rev-vdW-DF2 run on atomic S on the Si/Ti-terminated TiSi(210) surface, axes b < c < a, 1.0 S atoms/nm², most stable site finished: z(S) − z(top atoms of clean surface) = 1.26 Å, nearest S–Si separation = 2.18 Å, nearest S–Ti separation = 2.42 Å, net Bader charge of S = -1.10 e
rev-vdW-DF2 run on saddle-point configuration for an inward S hop at the Sc-terminated ScSi(010) surface, axes c < a < b, 1.7 S atoms/nm², between its most stable site up to 2.15 Å deep and that 2.15 to 4.3 Å deep (remark: a whole plane shifted sideways, so it may depend on the slab's size; the saddle leads to a state with a displaced host atom) finished: z(S) − z(top atoms of clean surface) = -2.49 Å, nearest S–Si separation = 2.14 Å, nearest S–Sc separation = 2.41 Å, net Bader charge of S = -1.50 e